Calculated properties

* Hg4 Se4 Te1 Zn1 (space group Imm2, orthorhombic): DFT-r2SCAN cell length a 4.345 Å, unit-cell edge length b 4.371 Å, lattice constant c 30.93 Å, density ρ 7.412 g/cm3, mean nearest-neighbor separation 2.643 Å, distance from mercury to the closest atom in its first coordination shell 2.678 Å
* HfTiZr4Si4 (space group P4/m): DFT-r2SCAN cell length a 6.965 Å, lattice constant c 3.730 Å, density ρ 6.458 g/cm3, mean nearest-neighbor separation 2.621 Å, distance from titanium to the closest atom in its first coordination shell 2.738 Å, longest Ti bond length in the first coordination shell 2.738 Å
* Lu2SSe2 (space group C2/m), Immm order: DFT-HSE06 cell length a 6.806 Å, unit-cell edge length b 12.12 Å, lattice constant c 3.896 Å, density ρ 6.808 g/cm3, mean nearest-neighbor separation 2.743 Å
* Ba2Rh2Zn (space group R-3m), -0.8% biaxial strain in the (10-10) plane: DFT-PBEsol cell length a 4.428 Å, lattice constant c 28.04 Å, density ρ 5.744 g/cm3, mean nearest-neighbor separation 2.702 Å, distance from rhodium to the closest atom in its first coordination shell 2.577 Å, longest Rh bond length in the first coordination shell 2.890 Å
* Ni5 V1 (space group Cmmm, orthorhombic), uniaxially strained by +1.5% along [001]: DFT-r2SCAN cell length a 3.485 Å, unit-cell edge length b 10.35 Å, lattice constant c 3.586 Å, density ρ 8.845 g/cm3, mean nearest-neighbor separation 2.437 Å, distance from nickel to the closest atom in its first coordination shell 2.426 Å
* As1 Bi1 P4 Y6 (space group C2/m, monoclinic), uniaxially strained by -0.8% along [001]: DFT-r2SCAN cell length a 7.144 Å, unit-cell edge length b 12.36 Å, lattice constant c 7.062 Å, density ρ 5.324 g/cm3, mean nearest-neighbor separation 2.824 Å, distance from yttrium to the closest atom in its first coordination shell 2.792 Å
* Co6 Fe1 Pt7 (space group C2/m, monoclinic): DFT-PBEsol cell length a 8.251 Å, unit-cell edge length b 3.761 Å, lattice constant c 11.87 Å, density ρ 16.21 g/cm3, mean nearest-neighbor separation 2.622 Å, lattice parameter β (conventional cell) 99.08 °
* Cu1 Eu1 F1 Te1 (space group P4/nmm, tetragonal): DFT-PBEsol cell length a 4.145 Å, lattice constant c 8.969 Å, density ρ 7.804 g/cm3, mean nearest-neighbor separation 2.559 Å